Within ωB97M-V/C-PCM//B3LYP-D4, the aqueous cleavage of the Si-Ge bond of SiH2(GeH3)-GeH3 (a cluster model of SiGe) by HF (3 further explicit waters, etchant at 1 mol/L, associative path) (remark: this method missed its lab check; in ωB97M-V/SMD it lies below a neighboring minimum, so is no barrier from that side) is found to have a Gibbs free energy of the first transition state (Si-F bond formation and 2 H transfers) relative to the separated reactants at 25 °C of 87.8 kJ/mol and a relative Gibbs energy of the third transition state (hydrogen transfer, 25 °C, separated reactants = 0) of 94.8 kJ/mol.
the aqueous cleavage of the Si-H bond of SiH3-H by HF (3 further explicit waters, etchant at 1 mol/L, associative path) was studied in ωB97M-V/SMD//B3LYP-D4 (remark: this method missed its lab check; in ωB97M-V/SMD it lies below a neighboring minimum, so is no barrier from that side), where its Gibbs free energy of the first transition state (Si-F bond formation and 2 H transfers) relative to the separated reactants at 25 °C equals 82.3 kJ/mol and its free energy of the second transition state (Si–H bond breaking and hydrogen transfer) with respect to the isolated reactants at 25 °C equals 76.0 kJ/mol.
the aqueous oxidation of the Si-Si bond of Si(OSiH3)3-SiH3 (a cluster model of silicon under its native oxide) by HO2⁻ (1 M etchant, +3 explicit H2O, multi-step oxidation) was studied in LC-ωPBE-D3(BJ)/SMD//B3LYP-D4 (remark: this method missed its lab check; no saddle was found, so a constrained structure stands in for it), where its free energy of the Si–O bond-forming transition state TS1 relative to the isolated reactants at 25 °C equals 39.5 kJ/mol.
the aqueous cleavage of the Si-O bond of Si(CH3)2(OSi(CH3)3)-OSi(CH3)3 by OH⁻ (3 further explicit waters, etchant at 1 mol/L, associative path) was studied in PBE0-D3(BJ)/SMD//B3LYP-D4 (remark: this method missed its lab check; in ωB97M-V/SMD it lies below a neighboring minimum, so is no barrier from that side), where its free energy of the Si–O bond-forming transition state TS1 relative to the isolated reactants at 25 °C equals 88.6 kJ/mol.
Within PBE0-D3(BJ)/SMD//B3LYP-D4, aqueous-phase scission of the indium–nitrogen bond in InCl2(H2O)-NH2 (a molecular model for InN) by HBr (3 additional explicit water molecules, 1 M preassociated etchant, incoming ligand binds to the metal first) (remark: this method missed its lab check; the vibrations don't confirm a saddle; includes the metal's uptake of water; the metal may hold too few waters) is found to have a free energy of the In–Br bond-forming transition state TS1 relative to the isolated reactants at 25 °C of -22.8 kJ/mol.
Within ωB97M-V/SMD//B3LYP-D4, the aqueous cleavage of the Ti-N bond of Ti(OOH)(OH)2-NHTi(OH)3 (a cluster model of titanium nitride in peroxide) by HO2⁻ (keeping its O-O bond) (3 further explicit waters, etchant at 1 mol/L, a path on which the metal first binds the new group) (remark: this method missed its lab check; no saddle was found, so a constrained structure stands in for it; includes the metal's uptake of water; the metal may hold too few waters; forms with a further bridge, which can be much lower, were left out) is found to have a free energy of the Ti–O bond-forming transition state TS1 relative to the isolated reactants at 25 °C of -34.3 kJ/mol.
P–O bond cleavage in PO(OH)2-OSi(OH)3 (phosphosilicate glass model cluster) via acidic hydrolysis with aqueous H3O⁺ (explicit solvation by 3 further H2O, 1 mol dm⁻³ etchant, by an associative mechanism) was studied in ωB97M-V/C-PCM//B3LYP-D4 (remark: this method missed its lab check; in ωB97M-V/SMD it lies below a neighboring minimum, so is no barrier from that side; probably too high, as the hydronium must stay beside the bond), where its ΔG at 25 °C from the separated reactants to the first transition state (P–O bond formation with hydrogen transfer) equals 106.8 kJ/mol.
Within DLPNO-CCSD(T)/CBS//B3LYP-D4 plus ωB97M-V/SMD solvation, the aqueous oxidation of the Si-H bond of Si(SiH3)(CH3)(OH)-H (a cluster model of silicon with carbon) by H2O2 (1 M etchant, +3 explicit H2O, multi-step oxidation) (remark: this method missed its lab check; in ωB97M-V/SMD it lies below a neighboring minimum, so is no barrier from that side) is found to have a Gibbs free energy of the first transition state (Si-O bond formation and 2 H transfers) relative to the separated reactants at 25 °C of 106.0 kJ/mol.
the wet-etch reaction in which aqueous H3O⁺ hydrolyzes the Si-N bond of SiH2(NH2)-NHSiH3 (a molecular model of polysilazane or H-rich nitride) (explicit solvation by 3 further H2O, 1 mol dm⁻³ etchant, by an associative mechanism) was studied in PBE0-D3(BJ)/SMD//B3LYP-D4 (remark: this method missed its lab check; no saddle was found, so a constrained structure stands in for it), where its free energy of the Si–O bond-forming transition state TS1 relative to the isolated reactants at 25 °C equals 1.7 kJ/mol and its free energy of the Si–N bond-breaking transition state TS4 relative to the isolated reactants at 25 °C equals -23.8 kJ/mol.
Within ωB97M-V/C-PCM//B3LYP-D4, oxidation by aqueous H2O2 of the Si–H bond in SiGe modeled as a Si(GeH3)3–H cluster (1 M etchant, +3 explicit H2O, multi-step oxidation) (remark: this method missed its lab check; in ωB97M-V/SMD it lies below a neighboring minimum, so is no barrier from that side) is found to have a Gibbs free energy of the first transition state (Si-O bond formation and 2 H transfers) relative to the separated reactants at 25 °C of 107.4 kJ/mol.
Within ωB97M-V/C-PCM//B3LYP-D4, the aqueous cleavage of the Si-Si bond of SiF-Si under the dimer of a nine-atom cage cut from Si(100) and capped with H (a cluster model of silicon) by water (direct pathway with no adduct intermediate, in pure water, 3 extra water molecules treated explicitly) (remark: this method missed its lab check; a structure keeps a stray imaginary mode; the vibrations don't confirm a saddle) is found to have a Gibbs energy of the first transition state relative to the separated reactants (Si-O forms, Si-Si breaks and 2 H transfers, 25 °C) of 109.5 kJ/mol.
Si cluster model Si(SiH3)F2-H undergoing Si-H oxidation by aqueous HO2⁻ (1 M etchant, +3 explicit H2O, multi-step oxidation) was studied in r2SCAN-D4/SMD//B3LYP-D4 (remark: this method missed its lab check; no saddle was found, so a constrained structure stands in for it), where its free energy of the Si–O bond-forming transition state TS1 relative to the isolated reactants at 25 °C equals 16.7 kJ/mol.
aqueous-phase Si–Cl bond cleavage by H2O in a SiH(SiH3)2–Cl cluster representing silicon after halogen etching (microsolvated by 3 additional waters, in pure water, associative channel) was studied in ωB97M-V/SMD//B3LYP-D4 (remark: this method missed its lab check; no saddle was found, so a constrained structure stands in for it), where its free energy of the Si–O bond-forming transition state TS1 relative to the isolated reactants at 25 °C equals 27.4 kJ/mol.
Within PBE0-D3(BJ)/SMD//B3LYP-D4, Ge-Ge bond cleavage by HF in the germanium cluster model GeH2F-GeH3 in water (explicit solvation by 3 further H2O, 1 mol dm⁻³ etchant, by an associative mechanism) (remark: this method missed its lab check; in ωB97M-V/SMD it lies below a neighboring minimum, so is no barrier from that side) is found to have a Gibbs free energy of the first transition state (Ge-F bond formation and 2 H transfers) relative to the separated reactants at 25 °C of 42.3 kJ/mol.
Within ωB97M-V/C-PCM//B3LYP-D4, the aqueous cleavage of the Ge-Ge bond of GeH(OH)2-GeH3 (a cluster model of germanium) by F⁻ (3 further explicit waters, etchant at 1 mol/L, associative path) (remark: this method missed its lab check; in ωB97M-V/SMD it lies below a neighboring minimum, so is no barrier from that side) is found to have a free energy of the Ge–F bond-forming transition state TS1 relative to the isolated reactants at 25 °C of 35.3 kJ/mol.
Within r2SCAN-D4/SMD//B3LYP-D4, the Si–C bond-breaking reaction between H2O and the organosilicate low-k model compound Si(OSiH3)(OH)2-CH3 in the aqueous phase (microsolvated by 3 additional waters, in pure water, associative channel) (remark: this method missed its lab check; in ωB97M-V/SMD it lies below a neighboring minimum, so is no barrier from that side) is found to have a Gibbs free energy of the first transition state (Si-O bond formation and 2 H transfers) relative to the separated reactants at 25 °C of 86.0 kJ/mol.